Computed values

| Formula | Symmetry | Case | Theory | Remark | Total magnetization of the cell [μB] | Largest local magnetic moment (spin contribution) [μB] |
|---|---|---|---|---|---|---|
| SrSiO3 | Pm-3m | Bi substituting for Sr, 1 in 8 | r²SCAN | doubtful | 0.406 | 0.033 |
| Na₃GaF₆ | #148 | Zn atom occupying a Ga lattice site, 1-in-4 replacement | BEEF-vdW | - | 1 | 0.241 |